Computed values

We ran r2SCAN+rVV10 on the La-Co-Be compound La$_2$CoBe$_3$ (Pmm2) (remark: the magnetic order is undecided) and found that its net moment is 0.00 μB/atom.
We ran r2SCAN with independent particles and HSE06's gap, at 589 nm on the mercury molybdenum oxide Hg$_2$Mo$_2$O$_7$ (P$\bar{1}$) and found that its birefringence at 589 nm, if that lies below the direct gap is 0.527 and its refractive index at 589 nm, if that lies below the direct gap is 2.53.
When Cs$_2$SeI$_6$ (Fm$\bar{3}$m) is calculated with HSE06, the computed least direct gap is 1.65 eV.
When NbSiP (P4/nmm) is calculated with r2SCAN, the phonon-limited resistivity at 300 K along the best direction is 47.40 μΩ cm, the ratio of the highest to the lowest resistivity by direction is 1.19, the phonon-limited resistivity at 77 K by Ziman's formula in r2SCAN is 5.74 μΩ cm, the rise of the phonon-limited resistivity with temperature at 300 K in r2SCAN is 0.39 % per K, the Drude lifetime of the electrons at 300 K in r2SCAN is 14.3 fs and the plasma energy in r2SCAN is 2.61 eV.
We ran HSE06 on CsLiZrSe3 (Cmcm) and found that its computed least direct gap is 1.81 eV.
We ran PBEsol on Ta2Cd6SnC (R-3m) (wavelength: 532, thickness: 10) and found that its yellowness b* is 2, its chroma C* is 4, its share of sunlight that a flat surface absorbs is 20 %, its transmittance of daylight through a film 10 nm thick is 16 %, its width of the hyperbolic range of photon energy is 0.00 eV and its contrast of the reflectance between polarisations at 532 nm is 2 points.
When (CO$_2$)(Cl$_2$O) (Amm2) is calculated with optB86b-vdW, the density is 1.74 g/cm³ and the energy above competing phases is 171 meV/atom.
We ran r2SCAN+rVV10, averaged at 300 K on CuTeI (P2$_1$/c) and found that its mean hole mass is 1.32 mₑ.
We ran r2SCAN+rVV10 on the lead tin bromide Pb$_2$SnBr$_6$ (C2/m) and found that its Debye mean of the sound speeds is 1.35 km/s, its highest sound speed in any direction is 2.77 km/s, its lowest sound speed in any direction is 0.76 km/s, its acoustic impedance of a polycrystal is 14.2 MRayl and its least lattice thermal conductivity at 300 K by Cahill's model is 0.27 W/(m K).
When the barium mercury oxide Ba$_2$HgO$_3$ (P$\bar{6}$m2) is calculated with r2SCAN+rVV10, the volume is 22.1 Å³/atom.
When SrGaSiH (P3m1) is calculated with HSE06, the computed band gap is 0.94 eV.
We ran r2SCAN on B2 YZn (Pm$\bar{3}$m) and found that its width of the hyperbolic range of photon energy is 0.00 eV, its least plasma energy over polarisations is 4.45 eV and its plasmonic quality −ε1/ε2 at 532 nm is 0.00.
We ran r2SCAN+rVV10 on Be$_{10}$P$_2$Se$_7$ (I$\bar{4}$m2) and found that its net moment is 0.00 μB/atom.
We ran r2SCAN+rVV10 on NaSnF (P4/mmm) and found that its volume is 19.7 Å³/atom.
When the manganese iron iridium silicide MnFe$_2$IrSi$_2$ (P$\bar{3}$m1) is calculated with PBE, the largest atomic moment is 2.84 μB, the magnetisation is 0.00 T, the size of the spin polarisation at Fermi level is 0.0 % and the lead of parallel spins over the best other order is -10 meV per magnetic atom.
We ran r2SCAN on the lithium platinum beryllium boride Li$_4$Pt$_4$BeB (P4/m) and found that its density is 10.01 g/cm³, its energy above competing phases is 17 meV/atom, its cohesive energy is 4.54 eV/atom and its states at Fermi level is 0.10 per eV per atom.
We ran r2SCAN on barium tellurite (Ama2) and found that its density is 5.51 g/cm³, its energy above competing phases is 7 meV/atom and its cohesive energy is 4.66 eV/atom.
When Rb$_6$O$_2$Te (P$\bar{3}$1m) is calculated with r2SCAN+rVV10, the density is 3.30 g/cm³ and the cohesive energy is 2.58 eV/atom.
When PtF4 (Fdd2) is calculated with the Bethe-Salpeter equation (on r2SCAN's bands, from G0W0's gap), the computed photon energy of the first bright exciton (counted from G0W0's gap) is 2.33 eV.
When LiOsPt2 (P-6m2) is calculated with PBEsol, the resistivity at 300 K of a square wire 8 nm wide is 11.5 μΩ cm.
We ran r2SCAN with independent particles and HSE06's gap, where absorption reaches 1 per μm on Cs3AsO4 (I-42m) (gap: HSE06, wavelength: 589, thickness: 500) (remark: by direct transitions alone, 0.95 eV above the indirect gap) and found that its photon energy at which absorption reaches 1 per μm is 5.74 eV.
When LiSi8 (I-42m) is calculated with r2SCAN, the energy of formation is 0.07 eV/atom.
When mercurous molybdate (Cmcm) is calculated with r2SCAN, the energy of formation is -1.37 eV/atom.
We ran DD-RSH-CAM with spin-orbit coupling on ordered AuBr$_{0.5}$Cl$_{0.5}$ (Pmma) and found that its computed band gap is 3.24 eV.